Relaxed structures from a DFT study of C on Si's site next to vanadium (V, which isn't a vacancy) on Si's site in SiC (P63mc)

They can include metastable forms and reference structures, such as a clean host or a free molecule. Learned potentials proposed many of the starting structures, and made any amorphous part.

A periodic cell (C201Si198V, charge -1, net moment 2 μB), relaxed in HSE06:
400
Lattice="15.3638 0 0 -7.6819 13.3055 0 0 0 20.1123" pbc="T T T"
Si 9.216 0 -0.001
Si 12.292 0 -0.002
Si 10.754 2.661 -0.001
Si -3.073 5.323 -0.001
Si 0 5.322 -0.001
Si 3.072 5.321 0
Si 6.144 5.321 -0.002
Si 9.218 5.322 -0.002
Si -1.537 7.985 -0.001
Si 1.535 7.983 0
Si 4.608 7.983 -0.001
Si 7.682 7.984 -0.002
Si -0.002 10.646 0
Si 3.072 10.644 -0.001
Si 6.146 10.645 -0.001
C -0.001 0 1.883
C 3.072 0 1.884
C 6.144 0.001 1.885
C 9.216 -0.001 1.887
C 12.292 0 1.885
C -1.536 2.661 1.885
C 1.535 2.661 1.884
C 4.609 2.66 1.885
C 7.68 2.66 1.886
C 10.754 2.661 1.885
C -3.073 5.322 1.885
C 0 5.321 1.887
C 3.072 5.32 1.887
C 6.144 5.321 1.885
C 9.218 5.323 1.884
C -4.61 7.984 1.883
C -1.537 7.984 1.886
C 1.536 7.982 1.886
C 4.609 7.982 1.886
C 7.681 7.984 1.885
C -6.147 10.644 1.882
C -3.074 10.646 1.885
C -0.002 10.646 1.888
C 3.073 10.644 1.884
C 6.146 10.645 1.886
Si 0 1.773 2.517
Si 3.072 1.775 2.515
Si 6.143 1.771 2.521
Si 9.217 1.774 2.515
Si 12.291 1.774 2.515
Si -1.537 4.435 2.516
Si 1.535 4.432 2.519
Si 4.609 4.432 2.518
Si 7.681 4.435 2.514
Si 10.754 4.435 2.515
Si -3.074 7.097 2.515
Si -0.001 7.096 2.517
Si 3.072 7.095 2.516
Si 6.145 7.095 2.516
Si 9.218 7.097 2.514
Si -4.611 9.759 2.515
Si -1.539 9.759 2.519
Si 1.536 9.757 2.514
Si 4.609 9.757 2.515
Si 7.683 9.758 2.517
Si -6.148 12.417 2.512
Si -3.071 12.42 2.518
Si -0.005 12.421 2.523
Si 3.073 12.418 2.514
Si 6.147 12.419 2.517
C 0 1.773 4.41
C 3.071 1.774 4.404
C 6.143 1.772 4.414
C 9.218 1.774 4.404
C 12.291 1.774 4.406
C -1.537 4.435 4.407
C 1.535 4.43 4.413
C 4.608 4.431 4.411
C 7.681 4.437 4.402
C 10.754 4.435 4.406
C -3.074 7.097 4.406
C -0.002 7.096 4.409
C 3.073 7.094 4.407
C 6.146 7.094 4.408
C 9.218 7.097 4.404
C -4.612 9.758 4.405
C -1.542 9.76 4.411
C 1.537 9.756 4.403
C 4.61 9.756 4.406
C 7.684 9.758 4.411
C -6.149 12.416 4.4
C -3.072 12.42 4.409
C -0.007 12.422 4.417
C 3.075 12.417 4.403
C 6.149 12.419 4.41
Si 0.005 0 5.037
Si 9.22 -0.001 5.029
Si 12.292 -0.001 5.03
Si -1.537 2.66 5.03
Si 1.537 2.653 5.041
Si 4.606 2.654 5.042
Si 7.681 2.663 5.028
Si 10.753 2.66 5.03
Si -3.074 5.323 5.029
Si -0.001 5.321 5.033
Si 3.073 5.319 5.032
Si 6.145 5.318 5.032
Si 9.217 5.323 5.028
Si -4.611 7.985 5.029
Si -1.539 7.986 5.034
Si 1.536 7.983 5.029
Si 4.609 7.981 5.03
Si 7.683 7.983 5.031
Si -6.142 10.648 5.038
Si -3.082 10.649 5.037
Si 0.001 10.644 5.029
Si 3.073 10.644 5.029
Si 6.147 10.644 5.031
Si -4.614 13.304 5.018
Si 6.137 0.004 5.064
C 0.009 0.001 6.928
C 12.297 -0.001 6.914
C 1.538 2.647 6.933
C -1.536 2.66 6.914
C 4.601 2.65 6.926
C 7.682 2.668 6.902
C 10.755 2.661 6.915
C -3.074 5.323 6.914
C -0.001 5.319 6.918
C 3.071 5.32 6.915
C 6.144 5.315 6.918
C 9.219 5.325 6.911
C -4.612 7.985 6.911
C -1.541 7.987 6.919
C 1.537 7.981 6.913
C 4.61 7.98 6.914
C 7.684 7.984 6.917
C 0.007 10.64 6.904
C 3.075 10.643 6.913
C 6.147 10.643 6.915
C -6.14 10.653 6.929
C -3.092 10.652 6.92
C -4.624 13.301 6.88
C 1.544 13.302 6.903
C 6.13 0.005 6.97
Si 10.758 0.885 7.547
Si 13.836 0.886 7.545
Si 0.003 3.54 7.547
Si 6.14 3.531 7.546
Si 12.291 3.548 7.544
Si 9.216 3.551 7.546
Si -1.538 6.211 7.545
Si 1.537 6.208 7.545
Si 4.609 6.205 7.545
Si 7.681 6.206 7.544
Si 10.753 6.213 7.543
Si -3.082 8.881 7.548
Si 0.002 8.871 7.547
Si 3.073 8.869 7.544
Si 6.146 8.869 7.544
Si 9.222 8.878 7.545
Si 1.535 11.532 7.543
Si 4.61 11.531 7.544
Si 1.564 0.863 7.579
Si 4.539 0.874 7.597
Si 7.702 0.9 7.555
Si 3.072 3.547 7.556
Si -1.536 11.506 7.554
Si 7.681 11.531 7.55
Si -4.612 11.575 7.575
C 10.791 0.885 9.436
C 13.864 0.886 9.435
C 7.798 0.955 9.391
C 0.015 3.521 9.436
C 6.123 3.504 9.435
C 12.298 3.55 9.435
C 3.058 3.57 9.441
C 9.23 3.574 9.436
C -1.537 6.211 9.436
C 1.537 6.207 9.435
C 4.609 6.205 9.436
C 7.679 6.208 9.436
C 10.755 6.219 9.434
C -3.104 8.89 9.436
C 0.015 8.85 9.436
C 3.077 8.867 9.435
C 6.146 8.869 9.435
C 9.23 8.902 9.435
C -1.527 11.395 9.39
C 1.542 11.53 9.433
C 4.614 11.53 9.435
C 7.673 11.527 9.439
C 1.671 0.782 9.507
C 4.283 0.835 9.469
C -4.622 11.743 9.5
C 3.028 0.02 10.047
V 6.087 0.01 9.975
Si 9.23 0.01 10.05
Si 12.315 -0.001 10.056
Si 1.565 2.623 10.06
Si 4.549 2.61 10.059
Si -1.53 2.658 10.055
Si 7.698 2.658 10.051
Si 10.757 2.662 10.052
Si -3.073 5.325 10.054
Si 0.006 5.313 10.053
Si 3.069 5.325 10.059
Si 6.137 5.298 10.054
Si 9.223 5.331 10.056
Si -4.613 7.991 10.056
Si -1.543 8 10.052
Si 1.539 7.976 10.056
Si 4.611 7.979 10.055
Si 7.687 7.993 10.054
Si 0.001 10.631 10.052
Si 3.072 10.645 10.054
Si 6.145 10.642 10.057
Si -6.131 10.697 10.06
Si -3.087 10.692 10.056
Si -7.646 13.293 10.064
C 3.059 0.005 11.723
C 9.224 0 11.942
C 12.297 -0.001 11.943
C -1.537 2.662 11.941
C 1.533 2.663 11.94
C 4.606 2.664 11.943
C 7.685 2.666 11.943
C 10.756 2.662 11.941
C -3.073 5.325 11.941
C -0.001 5.322 11.94
C 3.072 5.325 11.944
C 6.145 5.318 11.94
C 9.219 5.327 11.944
C -4.612 7.986 11.943
C -1.539 7.989 11.939
C 1.539 7.983 11.943
C 4.61 7.982 11.942
C 7.683 7.985 11.941
C -3.076 10.648 11.939
C 0.004 10.644 11.942
C 3.074 10.644 11.942
C 6.144 10.643 11.943
C 9.216 10.645 11.94
C 7.676 13.303 11.943
C 6.15 0.006 12.019
Si 3.073 1.753 12.514
Si -6.128 12.432 12.515
Si -3.082 12.442 12.509
Si 0 1.773 12.564
Si 6.146 1.766 12.567
Si 9.215 1.772 12.566
Si 12.29 1.774 12.567
Si -1.537 4.436 12.567
Si 1.537 4.435 12.566
Si 4.606 4.43 12.566
Si 7.683 4.432 12.568
Si 10.754 4.436 12.568
Si -3.074 7.101 12.567
Si -0.002 7.099 12.564
Si 3.072 7.096 12.571
Si 6.146 7.093 12.565
Si 9.219 7.098 12.57
Si -4.607 9.763 12.563
Si -1.537 9.768 12.562
Si 1.534 9.76 12.569
Si 4.608 9.757 12.569
Si 7.682 9.76 12.566
Si -0.009 12.426 12.567
Si 3.072 12.42 12.567
Si 6.146 12.416 12.57
C 3.072 1.758 14.428
C -6.134 12.427 14.427
C -3.097 12.424 14.433
C -0.003 1.775 14.456
C 6.147 1.788 14.468
C 9.218 1.774 14.463
C 12.291 1.774 14.461
C -1.537 4.436 14.46
C 1.536 4.434 14.459
C 4.607 4.436 14.461
C 7.683 4.438 14.463
C 10.755 4.436 14.462
C -3.073 7.098 14.461
C -0.001 7.097 14.46
C 3.072 7.096 14.464
C 6.146 7.096 14.46
C 9.218 7.098 14.463
C -4.611 9.756 14.456
C -1.538 9.762 14.459
C 1.537 9.756 14.463
C 4.609 9.757 14.463
C 7.682 9.759 14.459
C 0.008 12.414 14.47
C 3.076 12.418 14.462
C 6.147 12.417 14.462
Si 0.006 0 15.066
Si 3.072 -0.001 15.072
Si 6.139 0.001 15.054
Si 12.292 -0.001 15.081
Si -1.537 2.661 15.079
Si 1.54 2.655 15.065
Si 4.606 2.657 15.068
Si 7.68 2.663 15.082
Si 10.753 2.66 15.081
Si -3.073 5.324 15.08
Si 0 5.323 15.079
Si 3.073 5.321 15.08
Si 6.144 5.321 15.08
Si 9.217 5.323 15.081
Si -4.61 7.986 15.079
Si -1.537 7.988 15.079
Si 1.536 7.984 15.081
Si 4.609 7.983 15.081
Si 7.682 7.985 15.08
Si 0.001 10.647 15.082
Si 3.072 10.645 15.081
Si 6.146 10.644 15.081
Si -6.142 10.651 15.065
Si -3.078 10.654 15.066
Si 1.536 13.304 15.082
C 0.003 -0.001 16.959
C 3.07 0.001 16.963
C 6.141 -0.001 16.956
C 9.219 0.001 16.971
C 12.291 0 16.969
C -1.536 2.661 16.967
C 1.538 2.66 16.959
C 4.603 2.66 16.962
C 7.682 2.662 16.97
C 10.755 2.662 16.97
C -3.073 5.323 16.968
C 0 5.323 16.967
C 3.071 5.322 16.969
C 6.144 5.322 16.968
C 9.218 5.323 16.97
C -4.609 7.985 16.967
C -1.537 7.984 16.968
C 1.535 7.983 16.97
C 4.609 7.983 16.969
C 7.681 7.984 16.968
C -6.146 10.649 16.958
C -3.074 10.648 16.96
C -0.001 10.643 16.971
C 3.072 10.644 16.97
C 6.145 10.644 16.968
Si 1.537 0.887 17.592
Si 4.608 0.886 17.59
Si 7.678 0.885 17.591
Si 10.754 0.887 17.598
Si 13.829 0.886 17.592
Si 0.002 3.547 17.592
Si 3.072 3.547 17.594
Si 6.142 3.546 17.593
Si 9.217 3.548 17.598
Si 12.291 3.548 17.596
Si -1.537 6.211 17.596
Si 1.536 6.209 17.597
Si 4.608 6.209 17.597
Si 7.681 6.209 17.596
Si 10.754 6.211 17.596
Si -3.073 8.874 17.592
Si -0.001 8.871 17.598
Si 3.072 8.87 17.597
Si 6.145 8.871 17.597
Si 9.218 8.874 17.591
Si -4.609 11.534 17.591
Si -1.538 11.534 17.591
Si 1.535 11.532 17.597
Si 4.609 11.532 17.597
Si 7.683 11.533 17.592
C 1.536 0.887 19.486
C 4.608 0.887 19.486
C 7.68 0.886 19.487
C 10.754 0.887 19.491
C 13.828 0.887 19.486
C 0 3.548 19.486
C 3.071 3.548 19.488
C 6.143 3.548 19.487
C 9.218 3.548 19.491
C 12.291 3.548 19.489
C -1.536 6.21 19.49
C 1.536 6.209 19.49
C 4.608 6.209 19.49
C 7.681 6.209 19.49
C 10.754 6.21 19.489
C -3.073 8.872 19.487
C -0.001 8.871 19.492
C 3.072 8.87 19.49
C 6.145 8.871 19.49
C 9.217 8.872 19.486
C -4.61 11.532 19.485
C -1.538 11.532 19.487
C 1.536 11.531 19.491
C 4.609 11.531 19.49
C 7.682 11.532 19.486
Si 0 0.001 20.109
Si 3.073 0 20.109
Si 6.144 0 20.11
Si -1.536 2.661 20.11
Si 1.536 2.661 20.11
Si 4.608 2.66 20.11
Si 7.68 2.66 20.11
Si -4.609 7.985 20.109
Si -6.146 10.645 20.108
Si -3.073 10.646 20.11

A periodic cell (C201Si198V, charge +1), relaxed in DD-r2SCAN (15.1% exact exchange):
400
Lattice="15.3472 0 0 -7.6736 13.291 0 0 0 20.0951" pbc="T T T"
Si 9.207 0 0
Si 12.277 0 0.001
Si -1.534 2.659 -0.001
Si 7.672 2.658 -0.002
Si 10.742 2.658 0
Si -3.07 5.317 0
Si 0 5.317 0
Si 3.069 5.316 0
Si 6.137 5.316 0
Si 9.207 5.316 0
Si -4.604 7.975 -0.001
Si -1.535 7.975 0
Si 1.534 7.975 0.001
Si 4.603 7.974 0.001
Si 7.673 7.975 0.001
Si -0.001 10.633 0
Si 3.068 10.633 0.001
Si 6.138 10.633 0.001
C 0 0.001 1.881
C 3.069 0 1.88
C 6.139 0.001 1.881
C 9.207 0 1.885
C 12.279 0 1.885
C -1.534 2.658 1.883
C 1.535 2.658 1.881
C 4.604 2.658 1.881
C 7.673 2.658 1.883
C 10.743 2.658 1.884
C -3.069 5.317 1.884
C 0 5.316 1.884
C 3.069 5.315 1.885
C 6.138 5.316 1.885
C 9.208 5.317 1.884
C -4.604 7.976 1.883
C -1.535 7.976 1.884
C 1.534 7.975 1.885
C 4.604 7.975 1.885
C 7.674 7.976 1.885
C -6.138 10.633 1.881
C -3.07 10.633 1.881
C -0.001 10.634 1.885
C 3.069 10.634 1.885
C 6.14 10.634 1.886
Si 0.001 1.772 2.512
Si 3.07 1.774 2.508
Si 6.138 1.772 2.512
Si 9.208 1.773 2.512
Si 12.278 1.773 2.512
Si -1.535 4.431 2.512
Si 1.535 4.429 2.514
Si 4.604 4.429 2.514
Si 7.674 4.43 2.512
Si 10.743 4.431 2.512
Si -3.069 7.089 2.512
Si 0 7.089 2.513
Si 3.069 7.088 2.513
Si 6.139 7.089 2.513
Si 9.209 7.089 2.512
Si -4.604 9.748 2.512
Si -1.536 9.748 2.514
Si 1.534 9.747 2.513
Si 4.604 9.747 2.513
Si 7.675 9.748 2.514
Si -6.139 12.405 2.508
Si -3.068 12.405 2.508
Si -0.001 12.406 2.514
Si 3.069 12.406 2.513
Si 6.14 12.407 2.514
C 0.002 1.772 4.404
C 3.07 1.773 4.398
C 6.138 1.772 4.404
C 9.209 1.773 4.403
C 12.279 1.773 4.403
C -1.534 4.43 4.403
C 1.535 4.427 4.407
C 4.605 4.427 4.407
C 7.674 4.431 4.403
C 10.743 4.431 4.402
C -3.069 7.089 4.403
C -0.001 7.089 4.405
C 3.07 7.088 4.404
C 6.141 7.089 4.405
C 9.209 7.089 4.403
C -4.603 9.749 4.404
C -1.538 9.749 4.407
C 1.534 9.748 4.404
C 4.606 9.748 4.404
C 7.678 9.75 4.408
C -6.138 12.406 4.399
C -3.068 12.405 4.398
C -0.003 12.408 4.407
C 3.07 12.407 4.405
C 6.143 12.408 4.408
Si 0.007 0.003 5.027
Si 3.071 0.001 5.006
Si 6.134 0.003 5.028
Si 9.208 0.002 5.024
Si 12.28 0.002 5.024
Si -1.534 2.659 5.022
Si 1.537 2.654 5.028
Si 4.604 2.653 5.028
Si 7.674 2.659 5.022
Si 10.743 2.659 5.022
Si -3.069 5.317 5.022
Si 0 5.315 5.024
Si 3.07 5.315 5.024
Si 6.14 5.315 5.024
Si 9.209 5.317 5.022
Si -4.604 7.976 5.022
Si -1.536 7.976 5.024
Si 1.535 7.975 5.023
Si 4.605 7.975 5.023
Si 7.676 7.976 5.024
Si -6.133 10.638 5.027
Si -3.072 10.638 5.028
Si -0.001 10.634 5.024
Si 3.07 10.634 5.023
Si 6.141 10.634 5.023
C 0.016 0.004 6.922
C 3.072 0.002 6.879
C 6.128 0.003 6.921
C 9.206 0.003 6.911
C 12.284 0.003 6.912
C 1.541 2.647 6.921
C 4.601 2.647 6.921
C -1.532 2.658 6.908
C 7.673 2.658 6.907
C 10.744 2.659 6.908
C -3.069 5.317 6.908
C 0.001 5.313 6.911
C 3.07 5.316 6.909
C 6.14 5.314 6.911
C 9.209 5.317 6.908
C -4.603 7.978 6.908
C -1.537 7.978 6.911
C 1.535 7.975 6.908
C 4.606 7.975 6.909
C 7.679 7.979 6.912
C -6.128 10.645 6.922
C -3.076 10.644 6.921
C 0 10.635 6.909
C 3.071 10.634 6.909
C 6.141 10.634 6.909
Si 7.666 0.888 7.535
Si 10.744 0.888 7.535
Si 13.824 0.888 7.532
Si 0.006 3.537 7.535
Si 3.071 3.545 7.538
Si 6.136 3.537 7.535
Si 9.208 3.544 7.534
Si 12.28 3.544 7.534
Si -1.535 6.203 7.535
Si 1.536 6.202 7.535
Si 4.605 6.202 7.535
Si 7.676 6.203 7.535
Si 10.744 6.204 7.534
Si -3.073 8.869 7.535
Si 0 8.862 7.535
Si 3.07 8.861 7.535
Si 6.14 8.862 7.534
Si 9.215 8.87 7.532
Si -1.533 11.52 7.538
Si 1.535 11.52 7.535
Si 4.605 11.52 7.534
Si 7.674 11.52 7.531
Si 1.574 0.87 7.552
Si 4.573 0.869 7.554
Si -4.599 11.561 7.552
C 7.639 0.885 9.425
C 10.746 0.886 9.427
C 13.855 0.884 9.43
C 0.022 3.514 9.426
C 3.071 3.549 9.428
C 6.12 3.515 9.426
C 9.205 3.543 9.426
C 12.284 3.542 9.426
C -1.534 6.203 9.426
C 1.536 6.202 9.426
C 4.605 6.202 9.426
C 7.675 6.206 9.427
C 10.743 6.209 9.426
C -3.085 8.895 9.426
C 0 8.862 9.426
C 3.07 8.861 9.426
C 6.141 8.863 9.426
C 9.227 8.899 9.43
C -1.53 11.518 9.428
C 1.534 11.52 9.426
C 4.607 11.52 9.426
C 7.67 11.517 9.425
C 1.717 0.789 9.482
C 4.436 0.79 9.48
C -4.597 11.725 9.482
C 3.079 0.006 10.017
Si 9.196 0 10.043
Si 1.573 2.626 10.046
Si 4.57 2.623 10.046
Si -1.524 2.657 10.045
Si 7.666 2.654 10.045
Si 10.744 2.659 10.046
Si -3.068 5.317 10.045
Si 0.008 5.307 10.044
Si 3.07 5.319 10.046
Si 6.132 5.306 10.043
Si 9.209 5.317 10.046
Si -4.6 7.985 10.045
Si -1.539 7.987 10.044
Si 1.534 7.974 10.045
Si 4.604 7.974 10.045
Si 7.679 7.988 10.044
Si 0.002 10.633 10.046
Si 3.068 10.634 10.045
Si 6.135 10.631 10.044
Si -6.119 10.695 10.023
Si -3.079 10.682 10.046
Si -7.611 13.277 10.023
Si -1.582 13.279 10.046
Si 4.618 13.289 10.044
C 3.094 0.014 11.678
C 6.138 0.001 11.925
C 9.205 0.002 11.927
C 12.279 0.001 11.929
C 15.329 0.007 11.928
C -1.535 2.659 11.93
C 1.533 2.663 11.927
C 4.604 2.658 11.925
C 7.672 2.658 11.929
C 10.743 2.658 11.93
C 0 5.315 11.928
C 3.069 5.318 11.929
C 6.139 5.313 11.927
C 9.208 5.317 11.93
C 12.276 5.316 11.929
C -4.604 7.975 11.93
C -1.536 7.975 11.928
C 1.534 7.975 11.93
C 4.603 7.973 11.93
C 7.674 7.976 11.929
C -3.066 10.63 11.927
C 0.001 10.632 11.929
C 3.067 10.633 11.93
C 6.133 10.63 11.931
C 9.205 10.614 11.928
Si 3.066 1.777 12.515
V -6.11 12.422 12.521
Si -3.067 12.4 12.515
Si 0.001 1.798 12.569
Si 6.14 1.773 12.555
Si 9.207 1.773 12.559
Si 12.275 1.774 12.561
Si -1.535 4.435 12.56
Si 1.536 4.439 12.558
Si 4.602 4.433 12.557
Si 7.673 4.429 12.559
Si 10.742 4.43 12.56
Si -3.066 7.086 12.56
Si 0 7.089 12.557
Si 3.067 7.089 12.56
Si 6.134 7.085 12.558
Si 9.208 7.086 12.561
Si -4.581 9.735 12.569
Si -1.527 9.744 12.558
Si 1.534 9.745 12.56
Si 4.594 9.741 12.561
Si 7.648 9.737 12.57
Si 0.001 12.402 12.557
Si 3.064 12.403 12.558
Si 6.117 12.388 12.57
C -0.005 1.777 14.448
C 3.068 1.758 14.415
C 6.139 1.773 14.442
C 9.207 1.772 14.448
C 12.276 1.772 14.45
C -1.536 4.432 14.449
C 1.535 4.429 14.446
C 4.602 4.429 14.445
C 7.672 4.43 14.448
C 10.742 4.43 14.449
C -3.069 7.087 14.449
C -0.001 7.088 14.447
C 3.068 7.088 14.449
C 6.136 7.086 14.447
C 9.207 7.088 14.45
C -4.603 9.741 14.448
C -1.536 9.748 14.446
C 1.533 9.746 14.449
C 4.602 9.746 14.449
C -6.133 12.409 14.438
C -3.082 12.411 14.415
C -0.003 12.404 14.445
C 3.066 12.404 14.447
C 7.668 9.743 14.45
C 6.132 12.403 14.45
Si 3.091 0.013 15.068
Si 6.139 0.002 15.058
Si 9.205 0.001 15.07
Si 12.268 0.002 15.074
Si 15.324 0.012 15.066
Si 1.536 2.659 15.063
Si 4.606 2.657 15.058
Si 7.674 2.659 15.07
Si 10.74 2.659 15.072
Si 13.804 2.664 15.074
Si -0.001 5.317 15.071
Si 3.069 5.317 15.071
Si 6.138 5.314 15.07
Si 9.207 5.314 15.072
Si 12.276 5.316 15.073
Si -1.535 7.974 15.071
Si 1.533 7.974 15.071
Si 4.602 7.972 15.073
Si 7.67 7.965 15.074
Si 10.744 7.965 15.074
Si -3.069 10.634 15.063
Si 0 10.633 15.071
Si 3.066 10.632 15.073
Si 6.131 10.629 15.078
Si 9.207 10.607 15.066
C 3.067 -0.001 16.944
C 1.537 2.656 16.945
C 4.6 2.656 16.943
C -6.14 10.634 16.944
C -3.07 10.636 16.945
C -7.673 13.29 16.944
C -1.539 13.289 16.943
C 9.206 -0.001 16.953
C 12.275 -0.001 16.955
C -1.536 2.659 16.954
C 7.671 2.657 16.952
C 10.742 2.658 16.955
C -3.07 5.316 16.955
C 0 5.317 16.953
C 3.068 5.316 16.953
C 6.137 5.316 16.953
C 9.207 5.316 16.955
C -4.605 7.974 16.954
C -1.535 7.975 16.953
C 1.534 7.974 16.954
C 4.603 7.974 16.955
C 7.672 7.973 16.955
C -0.001 10.633 16.953
C 3.068 10.633 16.955
C 6.137 10.632 16.955
Si 1.534 0.888 17.579
Si 4.606 0.887 17.579
Si 7.671 0.885 17.58
Si 10.74 0.886 17.585
Si 13.808 0.887 17.583
Si 0 3.545 17.581
Si 3.069 3.545 17.581
Si 6.137 3.543 17.58
Si 9.206 3.544 17.584
Si 12.275 3.545 17.585
Si -1.535 6.203 17.584
Si 1.534 6.203 17.584
Si 4.603 6.202 17.585
Si 7.672 6.2 17.585
Si 10.742 6.201 17.585
Si -3.069 8.861 17.581
Si 0 8.861 17.584
Si 3.068 8.86 17.585
Si 6.136 8.859 17.586
Si 9.207 8.857 17.583
Si -4.604 11.518 17.579
Si -1.535 11.519 17.58
Si 1.533 11.519 17.585
Si 4.601 11.518 17.586
Si 7.671 11.518 17.581
C 1.534 0.886 19.467
C 4.603 0.886 19.467
C 7.672 0.885 19.47
C 10.742 0.886 19.474
C 13.813 0.885 19.471
C 0.001 3.544 19.47
C 3.069 3.544 19.47
C 6.137 3.544 19.47
C 9.207 3.544 19.473
C 12.277 3.544 19.474
C -1.535 6.203 19.474
C 1.535 6.202 19.474
C 4.603 6.202 19.474
C 7.672 6.202 19.474
C 10.742 6.203 19.474
C -3.07 8.862 19.47
C 0 8.861 19.474
C 3.069 8.861 19.474
C 6.138 8.861 19.474
C 9.207 8.862 19.471
C -4.605 11.519 19.467
C -1.536 11.519 19.47
C 1.534 11.519 19.474
C 4.604 11.519 19.474
C 7.674 11.519 19.469
Si 0 0 20.093
Si 3.069 0 20.091
Si 6.138 0 20.092
Si 1.534 2.659 20.092
Si 4.603 2.658 20.092
Si -6.139 10.633 20.093
Si -3.07 10.633 20.092
